Calculated properties

formula	symmetry	case	theory	remark	result
Zr5ZnSn3	P63/mcm	r2SCAN structure	r2SCAN + Boltzmann transport with a constant relaxation time	this method missed its lab check on Hall coefficients for a constant mean free path; so anisotropic that a polycrystal's value can lie far from the mean	ordinary weak-field Hall coefficient at 295 K (negative if electron-like) (field along a) -2.82 ×10⁻¹⁰ m³/C; ordinary weak-field Hall coefficient at 295 K (negative if electron-like) (field along c) 11.3 ×10⁻¹⁰ m³/C; ordinary weak-field Hall coefficient at 295 K (negative if electron-like) (averaged over directions) 1.90 ×10⁻¹⁰ m³/C
LiRh2Si2	P4/mbm	r2SCAN structure	HSE06 + Boltzmann transport with a constant mean free path	the same calculation in r2SCAN missed its lab check; the mean Hall coefficient's sign depends on the scattering that is assumed	ordinary weak-field Hall coefficient at 295 K (negative if electron-like) (field along a) 1.68 ×10⁻¹⁰ m³/C; ordinary weak-field Hall coefficient at 295 K (negative if electron-like) (field along c) -2.98 ×10⁻¹⁰ m³/C; ordinary weak-field Hall coefficient at 295 K (negative if electron-like) (averaged over directions) 0.128 ×10⁻¹⁰ m³/C
tetragonal SrPd₂As₂	No. 139	structure optimized with r2SCAN	r2SCAN + Boltzmann transport with a constant mean free path	this method missed its lab check; a component's sign depends on the scattering that is assumed; the bands' parts of the mean Hall coefficient nearly cancel, so unequal scattering could change even its sign	ordinary weak-field Hall coefficient at 295 K (negative if electron-like) (field along a) -0.101 ×10⁻¹⁰ m³/C; ordinary weak-field Hall coefficient at 295 K (negative if electron-like) (field along c) -0.798 ×10⁻¹⁰ m³/C; ordinary weak-field Hall coefficient at 295 K (negative if electron-like) (averaged over directions) -0.333 ×10⁻¹⁰ m³/C
tetragonal YRh₂Si₂	No. 139	structure optimized with r2SCAN	HSE06 + Boltzmann transport with a constant mean free path	the same calculation in r2SCAN missed its lab check	ordinary weak-field Hall coefficient at 295 K (negative if electron-like) (field along a) 4.33 ×10⁻¹⁰ m³/C; ordinary weak-field Hall coefficient at 295 K (negative if electron-like) (field along c) 1.74 ×10⁻¹⁰ m³/C; ordinary weak-field Hall coefficient at 295 K (negative if electron-like) (averaged over directions) 3.46 ×10⁻¹⁰ m³/C
orthorhombic Ga	No. 64	relaxed using the r2SCAN functional, a the shortest axis and b the longest	r2SCAN + Boltzmann transport with a constant relaxation time	this method missed its lab check on Hall coefficients for a constant mean free path; a component's sign depends on the scattering that is assumed; so anisotropic that a polycrystal's value can lie far from the mean	ordinary weak-field Hall coefficient at 295 K (negative if electron-like) (field along a) -5.49 ×10⁻¹⁰ m³/C; ordinary weak-field Hall coefficient at 295 K (negative if electron-like) (field along b) -1.21 ×10⁻¹⁰ m³/C; ordinary weak-field Hall coefficient at 295 K (negative if electron-like) (field along c) -6.10 ×10⁻¹⁰ m³/C; ordinary weak-field Hall coefficient at 295 K (negative if electron-like) (averaged over directions) -4.27 ×10⁻¹⁰ m³/C
SrCa2In2Ge	Cmcm	r2SCAN structure, axes a < b < c	PBEsol + Boltzmann transport with a constant relaxation time	the same calculation in r2SCAN missed its lab check on Hall coefficients for a constant mean free path; so anisotropic that a polycrystal's value can lie far from the mean	ordinary weak-field Hall coefficient at 295 K (negative if electron-like) (field along a) 14.1 ×10⁻¹⁰ m³/C; ordinary weak-field Hall coefficient at 295 K (negative if electron-like) (field along b) -4.15 ×10⁻¹⁰ m³/C; ordinary weak-field Hall coefficient at 295 K (negative if electron-like) (field along c) -10.4 ×10⁻¹⁰ m³/C; ordinary weak-field Hall coefficient at 295 K (negative if electron-like) (averaged over directions) -0.174 ×10⁻¹⁰ m³/C
BaAu5	P6/mmm	r2SCAN structure	HSE06 + Boltzmann transport with a constant mean free path	the same calculation in r2SCAN missed its lab check; a component's sign depends on the scattering that is assumed; so anisotropic that a polycrystal's value can lie far from the mean	ordinary weak-field Hall coefficient at 295 K (negative if electron-like) (field along a) -0.651 ×10⁻¹⁰ m³/C; ordinary weak-field Hall coefficient at 295 K (negative if electron-like) (field along c) -4.10 ×10⁻¹⁰ m³/C; ordinary weak-field Hall coefficient at 295 K (negative if electron-like) (averaged over directions) -1.80 ×10⁻¹⁰ m³/C
rhombohedral KCu₄As₂	No. 166	structure optimized with r2SCAN	r2SCAN + SOC + Boltzmann transport with a constant mean free path	the same calculation in r2SCAN missed its lab check; the mean Hall coefficient's sign depends on the scattering that is assumed; so anisotropic that a polycrystal's value can lie far from the mean; numerically unsure, as it hardly conducts in one direction	ordinary weak-field Hall coefficient at 295 K (negative if electron-like) (field along a) 16.9 ×10⁻¹⁰ m³/C; ordinary weak-field Hall coefficient at 295 K (negative if electron-like) (field along c) 5.14 ×10⁻¹⁰ m³/C; ordinary weak-field Hall coefficient at 295 K (negative if electron-like) (averaged over directions) 13.0 ×10⁻¹⁰ m³/C
MgCu2-type BaPt₂	-	structure optimized with r2SCAN	r2SCAN + Boltzmann transport with a constant relaxation time	this method missed its lab check on Hall coefficients for a constant mean free path; the mean Hall coefficient's sign depends on the scattering that is assumed	ordinary weak-field Hall coefficient at 295 K (negative if electron-like) 2.17 ×10⁻¹⁰ m³/C
tetragonal CaZn₂Al₂	No. 139	structure optimized with r2SCAN	LAK + Boltzmann transport with a constant mean free path	the same calculation in r2SCAN missed its lab check	ordinary weak-field Hall coefficient at 295 K (negative if electron-like) (field along a) 1.15 ×10⁻¹⁰ m³/C; ordinary weak-field Hall coefficient at 295 K (negative if electron-like) (field along c) 2.50 ×10⁻¹⁰ m³/C; ordinary weak-field Hall coefficient at 295 K (negative if electron-like) (averaged over directions) 1.60 ×10⁻¹⁰ m³/C
delafossite CoPdO2	R-3m	-	RPBE + Boltzmann transport with electron-phonon scattering	the same calculation in r2SCAN missed its lab check on Hall coefficients for a constant mean free path; so anisotropic that a polycrystal's value can lie far from the mean; the functionals disagree on the Hall coefficient's sign	ordinary weak-field Hall coefficient at 295 K (negative if electron-like) (field along a) 7.30 ×10⁻¹⁰ m³/C; ordinary weak-field Hall coefficient at 295 K (negative if electron-like) (field along c) -0.369 ×10⁻¹⁰ m³/C; ordinary weak-field Hall coefficient at 295 K (negative if electron-like) (averaged over directions) 4.74 ×10⁻¹⁰ m³/C
orthorhombic Mg₂Au	No. 62	at the r2SCAN equilibrium geometry, lattice constants ordered b < a < c	PBEsol + Boltzmann transport with a constant mean free path	the same calculation in r2SCAN missed its lab check; a component's sign depends on the scattering that is assumed	ordinary weak-field Hall coefficient at 295 K (negative if electron-like) (field along a) 0.324 ×10⁻¹⁰ m³/C; ordinary weak-field Hall coefficient at 295 K (negative if electron-like) (field along b) -0.375 ×10⁻¹⁰ m³/C; ordinary weak-field Hall coefficient at 295 K (negative if electron-like) (field along c) 1.33 ×10⁻¹⁰ m³/C; ordinary weak-field Hall coefficient at 295 K (negative if electron-like) (averaged over directions) 0.426 ×10⁻¹⁰ m³/C
hexagonal HfBeSi	No. 194	structure optimized with r2SCAN	r2SCAN + Boltzmann transport with a constant relaxation time	this method missed its lab check on Hall coefficients for a constant mean free path; a component's sign depends on the scattering that is assumed	ordinary weak-field Hall coefficient at 295 K (negative if electron-like) (field along a) -0.493 ×10⁻¹⁰ m³/C; ordinary weak-field Hall coefficient at 295 K (negative if electron-like) (field along c) -26.1 ×10⁻¹⁰ m³/C; ordinary weak-field Hall coefficient at 295 K (negative if electron-like) (averaged over directions) -9.01 ×10⁻¹⁰ m³/C
cubic La₃Al	No. 221	-	RPBE + Boltzmann transport with electron-phonon scattering	the same calculation in r2SCAN missed its lab check on Hall coefficients for a constant mean free path; the lattice has imaginary phonons at 295 K in one or more functionals; the mean free path is too short for Boltzmann transport to be reliable	ordinary weak-field Hall coefficient at 295 K (negative if electron-like) -0.921 ×10⁻¹⁰ m³/C; phonon-limited Hall mobility at 295 K 0.75 cm²/(V s)
YAu	Cmcm	r2SCAN structure, axes a < c < b	HSE06 + Boltzmann transport with a constant mean free path	the same calculation in r2SCAN missed its lab check; the mean Hall coefficient's sign depends on the scattering that is assumed	ordinary weak-field Hall coefficient at 295 K (negative if electron-like) (field along a) -0.297 ×10⁻¹⁰ m³/C; ordinary weak-field Hall coefficient at 295 K (negative if electron-like) (field along b) 0.315 ×10⁻¹⁰ m³/C; ordinary weak-field Hall coefficient at 295 K (negative if electron-like) (field along c) 1.98 ×10⁻¹⁰ m³/C; ordinary weak-field Hall coefficient at 295 K (negative if electron-like) (averaged over directions) 0.664 ×10⁻¹⁰ m³/C
orthorhombic Pd₃B	No. 62	after r2SCAN structural relaxation, unit cell with c < a < b	LAK + Boltzmann transport with a constant mean free path	the same calculation in r2SCAN missed its lab check	ordinary weak-field Hall coefficient at 295 K (negative if electron-like) (field along a) 0.245 ×10⁻¹⁰ m³/C; ordinary weak-field Hall coefficient at 295 K (negative if electron-like) (field along b) 0.731 ×10⁻¹⁰ m³/C; ordinary weak-field Hall coefficient at 295 K (negative if electron-like) (field along c) -4.85 ×10⁻¹⁰ m³/C; ordinary weak-field Hall coefficient at 295 K (negative if electron-like) (averaged over directions) -1.29 ×10⁻¹⁰ m³/C
monoclinic Ir₄Si₅	No. 11	at the r2SCAN equilibrium geometry, lattice constants ordered b < a < c	HSE06 + Boltzmann transport with a constant relaxation time	the same calculation in r2SCAN missed its lab check on Hall coefficients for a constant mean free path; so anisotropic that a polycrystal's value can lie far from the mean	ordinary weak-field Hall coefficient at 295 K (negative if electron-like) (averaged over directions) -5.28 ×10⁻¹⁰ m³/C
Ni3Sn-type LaAl₃	-	structure optimized with r2SCAN	PBEsol + Boltzmann transport with a constant relaxation time	the same calculation in r2SCAN missed its lab check on Hall coefficients for a constant mean free path; the mean Hall coefficient's sign depends on the scattering that is assumed; so anisotropic that a polycrystal's value can lie far from the mean	ordinary weak-field Hall coefficient at 295 K (negative if electron-like) (field along a) 5.10 ×10⁻¹⁰ m³/C; ordinary weak-field Hall coefficient at 295 K (negative if electron-like) (field along c) 2.10 ×10⁻¹⁰ m³/C; ordinary weak-field Hall coefficient at 295 K (negative if electron-like) (averaged over directions) 4.10 ×10⁻¹⁰ m³/C
tetragonal ZrTi₂Ga₄	No. 139	structure optimized with r2SCAN	HSE06 + Boltzmann transport with a constant relaxation time	the same calculation in r2SCAN missed its lab check on Hall coefficients for a constant mean free path; so anisotropic that a polycrystal's value can lie far from the mean	ordinary weak-field Hall coefficient at 295 K (negative if electron-like) (field along a) 3.10 ×10⁻¹⁰ m³/C; ordinary weak-field Hall coefficient at 295 K (negative if electron-like) (field along c) 5.30 ×10⁻¹⁰ m³/C; ordinary weak-field Hall coefficient at 295 K (negative if electron-like) (averaged over directions) 3.83 ×10⁻¹⁰ m³/C
Cu2Cd Laves phase	P63/mmc	r2SCAN structure	HSE06 + Boltzmann transport with a constant mean free path	the same calculation in r2SCAN missed its lab check	ordinary weak-field Hall coefficient at 295 K (negative if electron-like) (field along a) 0.007 ×10⁻¹⁰ m³/C; ordinary weak-field Hall coefficient at 295 K (negative if electron-like) (field along c) -1.05 ×10⁻¹⁰ m³/C; ordinary weak-field Hall coefficient at 295 K (negative if electron-like) (averaged over directions) -0.345 ×10⁻¹⁰ m³/C
tetragonal Mo5Si3	I4/mcm	r2SCAN structure	HSE06 + Boltzmann transport with a constant mean free path	the same calculation in r2SCAN missed its lab check	ordinary weak-field Hall coefficient at 295 K (negative if electron-like) (field along a) -2.04 ×10⁻¹⁰ m³/C; ordinary weak-field Hall coefficient at 295 K (negative if electron-like) (field along c) 2.22 ×10⁻¹⁰ m³/C; ordinary weak-field Hall coefficient at 295 K (negative if electron-like) (averaged over directions) -0.621 ×10⁻¹⁰ m³/C
BaIr2P2	I4/mmm	r2SCAN structure	LAK + Boltzmann transport with a constant mean free path	the same calculation in r2SCAN missed its lab check; a component's sign depends on the scattering that is assumed	ordinary weak-field Hall coefficient at 295 K (negative if electron-like) (field along a) -1.26 ×10⁻¹⁰ m³/C; ordinary weak-field Hall coefficient at 295 K (negative if electron-like) (field along c) 0.226 ×10⁻¹⁰ m³/C; ordinary weak-field Hall coefficient at 295 K (negative if electron-like) (averaged over directions) -0.767 ×10⁻¹⁰ m³/C
rutile PtO₂	-	structure optimized with r2SCAN	r2SCAN + SOC + Boltzmann transport with a constant mean free path	the same calculation in r2SCAN missed its lab check; it has a gap, or nearly one, in some functional, so may be no metal; the lattice has imaginary phonons at 295 K in one or more functionals; a component's sign depends on the scattering that is assumed	ordinary weak-field Hall coefficient at 295 K (negative if electron-like) (field along a) -25.8 ×10⁻¹⁰ m³/C; ordinary weak-field Hall coefficient at 295 K (negative if electron-like) (field along c) -1.82 ×10⁻¹⁰ m³/C; ordinary weak-field Hall coefficient at 295 K (negative if electron-like) (averaged over directions) -17.8 ×10⁻¹⁰ m³/C
hexagonal YPtIn	No. 189	structure optimized with r2SCAN	PBEsol + Boltzmann transport with a constant mean free path	the same calculation in r2SCAN missed its lab check; so anisotropic that a polycrystal's value can lie far from the mean	ordinary weak-field Hall coefficient at 295 K (negative if electron-like) (field along a) 2.42 ×10⁻¹⁰ m³/C; ordinary weak-field Hall coefficient at 295 K (negative if electron-like) (field along c) 11.0 ×10⁻¹⁰ m³/C; ordinary weak-field Hall coefficient at 295 K (negative if electron-like) (averaged over directions) 5.27 ×10⁻¹⁰ m³/C